Simulation summary

PBEsol gives the NaLiAsPN$_{4}$ (100) surface in I-4 (slab thickness = 12.4 Å) an ionization potential (IP) of 4.52 eV.

PBEsol predicts that the (010) surface of In2GaP2As in Imm2 (8.2 Å film) has an ionization potential (IP) of 5.01 eV.

rSCAN predicts that the HfO$_{2}$ (100) surface in P4$_{2}$/nmc (slab thickness = 8.9 Å) has an ionization potential (IP) of 5.36 eV.

PBEsol gives the (010) surface of PbZnS2 in Cm (5.7 Å film) (remark: doubtful: the cells may differ in a second way, such as a distortion that only some of them made, so their differences needn't come from the stated change) an ionization potential (IP) of 5.14 eV.

HSE06@PBE gives the CsTlClI (110) surface in P4mm (slab thickness = 10.5 Å) an ionization potential (IP) of 5.52 eV.

HSE06@PBE predicts that an isolated sheet of Al$_{2}$InGaTeSe$_{3}$ in Cm (1-layer) (remark: doubtful) has an ionization potential (IP) of 6.18 eV.

PBE+D3 gives an isolated sheet of CaCdCl$_{4}$ in C2/m (1-layer) an ionization potential (IP) of 8.01 eV.

LDA gives a sheet of Janus SnSSe in P3m1 (1 layer) (remark: doubtful) an ionization potential (IP) of 6.19 eV.